DFT results

PET-OMAD-S (machine-learned potential) run on W5HfTa2 (Pmm2) finished: GH = 94.01 GPa, Hill-averaged Young's modulus = 249.2 GPa, Poisson's ratio νH in the Hill approximation = 0.325, longitudinal wave speed cL in a polycrystal = 4.498 km s⁻¹, transverse sound velocity vt of the polycrystalline aggregate = 2.290 km s⁻¹, Debye temperature (elastic) = 297.7 K
MACE-MPA-0 (machine-learned potential) run on BiBa4TeSBr (I-4m2) finished: GH = 16.67 GPa, Hill-averaged Young's modulus = 41.62 GPa, elastic stiffness constant C11 = 65.18 GPa, elastic stiffness constant C12 = 11.47 GPa, elastic stiffness constant C13 = 9.71 GPa, elastic stiffness constant C33 = 56.74 GPa